crystal, symmetry, system, theory, remark, change in rigid work of separation per Ag atom relative to the pure crystal [eV], peak tensile stress in unrelaxed cleavage [GPa], relative change in peak traction with respect to the pure crystal [%]
Cu, "Fm3̄m, no. 225", "cleavage through a sheet of Ag on Cu sites in the (111) plane, 18.09 Ag per nm² or 1 per primitive cell of the plane, neutral cell, cut between atomic planes 2.06 Å apart", DFT-r2SCAN, not checked against measurements, -0.36, 14.4, -34.9